Calculated properties

rMS-RPBEl run on BaAg₂HfSe₄ in #23, (001) surface, 12.7 Å film (remark: doubtful: it includes the strain energy of another functional's geometry) finished: specific surface energy = 0.09 J/m2
PET-MAD-S 1.6 (machine-learned potential) run on TaB2 in I41/amd, (100) surface, 6.4 Å film finished: specific surface energy = 2.61 J/m2
r²SCAN run on CoTi₂Si₂ in #127, (100) surface, 5.9 Å film finished: specific surface energy = 2.44 J/m2
GGA-PBEsol run on NaSnF₂Br in #11, (010) surface, 8.1 Å film finished: specific surface energy = 0.20 J/m2
GGA-PBEsol run on Y₂PdGe₂ in #127, (100) surface, 6.8 Å film finished: specific surface energy = 1.43 J/m2
PET-OMat-S (machine-learned potential) run on Cs2AuMnBr6 in I4/mmm, (100) surface, 7.7 Å film finished: specific surface energy = 0.05 J/m2
r²SCAN run on MnP-type RhSb, (001) surface, 9.5 Å film finished: specific surface energy = 1.03 J/m2
HSE06 run on SrAuCuGe₂ in #119, (100) surface, 8.7 Å film (remark: doubtful: it includes the strain energy of another functional's geometry) finished: specific surface energy = 0.91 J/m2
GGA-PBEsol run on ZrPtGe in #186, (112̄0) surface, 8.6 Å film finished: specific surface energy = 2.01 J/m2
vdW-DF-C09 run on Ca₈PN₄ in #216, (001) surface, 10.5 Å film (remark: doubtful: it includes the strain energy of another functional's geometry) finished: specific surface energy = 0.75 J/m2
PET-OMAD-S (machine-learned potential) run on Al4HfZr2C6 in R-3m, (0001) surface, 16.3 Å film finished: specific surface energy = 1.18 J/m2
LDA run on ZnWN₂ in #194, (112̄0) surface, 5.8 Å film (remark: doubtful: it includes the strain energy of another functional's geometry) finished: specific surface energy = 3.29 J/m2